Calculated properties

Task: estimate the r2SCAN meta-GGA result for an O atom (neighbours Ga at 1.85 Å (which has 4 O), Zn at 2.06 Å (5 O), In at 2.18 Å (5 O); 1.74 Å from the defect) at an O vacancy (charge +2; the missing O was bonded to 2 In and 2 Zn; nearest metals In at 2.0 Å, Zn at 2.5 Å, In at 2.6 Å, Zn at 3.1 Å and Zn at 3.3 Å) in low-density a-InGaZnO4 model with ρ = 5.53 g·cm⁻³ (remark: not checked against measurements; a learned potential made the glass; includes a lasting rearrangement of the glass; without the cell's charged background, about 0.2 eV higher per unit of positive charge; with the core hole its sign may differ).
Answer: initial-state O 1s core-level binding energy shift relative to the O average in the defect-free film 0.34 eV and initial-state O 1s core-level shift (CLS) from the same atom's binding energy in the pristine structure 0.69 eV